Calculated properties

Calculations on a (11-20) thin film of Y$_2$PtAs$_2$ (thickness: approx. 8 Å, indexing: ordered cell, substitution: Pd for outermost Pt) with PBEsol (remark: doubtful: the gap is so narrow that the bands may be crossed or inverted) yield a calculated band gap of 0.1 eV.

With r2SCAN, we obtain for the rhombohedral CdAlSbS (11-20) surface (R3m) (10.6 Å slab) a calculated band gap of 1.5 eV.

Calculations on the trigonal LiRhS$_2$ (10-10) surface (P-3m1) (6.2 Å slab) with LDA yield a calculated band gap of 0.2 eV.

Calculations on the tetragonal Nb$_8$Ir (110) surface (I4/mmm) (20.5 Å slab) with HSE06 yield a calculated band gap of 0.0 eV.

With SCAN, we obtain for KMgSbCl6 (P312) a calculated band gap of 3.7 eV.

With HSE06, we obtain for tetragonal Mg$_2$BeS$_2$Se (I4mm) a calculated band gap of 2.7 eV.

With PBEsol, we obtain for Fe2NiB2 (Immm) a calculated band gap of 0.0 eV.

With HISS, we obtain for the rhombohedral KInSbH (11-20) surface (R3m) (13.6 Å slab) a calculated band gap of 1.9 eV.